[r2SCAN meta-GGA] amorphous 1:2:1 indium-gallium-zinc oxide, O atom (bonded to 2 In and 2 Ga; 2.37 Å from the defect) at an O vacancy holding two H (charge +2; as one H on metal and a hydroxyl; the missing O was bonded to 2 In, 1 Ga and 1 Zn; nearest metals Zn at 2.0 Å, Ga at 2.1 Å, In at 2.5 Å, In at 2.9 Å and Ga at 3.2 Å) (remark: such values missed their lab check; a learned potential made the glass): ¹⁷O quadrupole coupling constant (C_Q) = -3.49 MHz, electric field gradient asymmetry parameter = 0.70
[HSE06 on r²SCAN geometries] amorphous In-Ga-Zn oxide (In:Ga:Zn = 1:3:6), O atom (bonded to 1 Ga and 3 Zn; 3.18 Å from the defect) at an O vacancy (charge +2; the missing O was bonded to 1 Ga and 2 Zn; nearest metals Zn at 1.9 Å, Ga at 2.4 Å, Zn at 2.5 Å, Ga at 2.8 Å and Zn at 3.6 Å) (remark: such values missed their lab check; a learned potential made the glass): ¹⁷O quadrupole coupling constant (C_Q) = -2.94 MHz